DFT results

Bi_Nb in L10 IrNb (1 in 16) was studied in hybrid DFT (HSE06), where its density of states within about 0.4 eV of the Fermi level equals 0.586 states/eV per atom.
C_i^{0} in IrTiGe (P-6m2) (36-atom cell) was studied in DFT (r2SCAN), where its density of states within about 0.4 eV of the Fermi level equals 0.542 states/eV per atom.
Within SCAN+rVV10, Pt_Fe (site 2 of 2) in Fe4Mn3 (R3) (1 in 20) is found to have a density of states within about 0.4 eV of the Fermi level of 0.830 states/eV per atom, a spin polarisation near the Fermi level of -58.07 %, a net spin moment of the cell of 106.9 μB and a largest spin moment on one atom of 3.655 μB.
Within DFT (r2SCAN), In_Si in Ga3Ba2Si (Fmmm) (1 in 4) is found to have a density of states within about 0.4 eV of the Fermi level of 0.455 states/eV per atom.
Within DFT (r2SCAN), Pt_Ir in Ir4ZrMg3 (P4/mmm) (1 in 16) is found to have a density of states within about 0.4 eV of the Fermi level of 0.328 states/eV per atom.
Within hybrid DFT (HSE06), Mo substituting for Ti (site 2 of 2) in Zr4Ti3N7 (P-1) (1 in 6) is found to have a density of states within about 0.4 eV of the Fermi level of 0.277 states/eV per atom.
Within OFR2, Ta3NbFe12 (Im-3m) is found to have a density of states within about 0.4 eV of the Fermi level of 0.968 states/eV per atom, a spin polarisation near the Fermi level of -31.96 % and a largest spin moment on one atom of 1.114 μB.
Within DFT (r2SCAN), PtCo5TaTi (Pmm2) is found to have a density of states within about 0.4 eV of the Fermi level of 0.810 states/eV per atom.
Within r2SCAN-L, Ir7Mo (Fm-3m) is found to have a density of states within about 0.4 eV of the Fermi level of 0.819 states/eV per atom.
Within SG4, Hf3Rh3Ni2B (P-62m) is found to have a density of states within about 0.4 eV of the Fermi level of 0.449 states/eV per atom.
Within TM, Ga_Ge in La2Cu2GeSn (P-6m2) (1 in 4) is found to have a density of states within about 0.4 eV of the Fermi level of 0.591 states/eV per atom.
GaCuNiPd (I-4m2) was studied in DFT (PBEsol), where its density of states within about 0.4 eV of the Fermi level equals 0.345 states/eV per atom.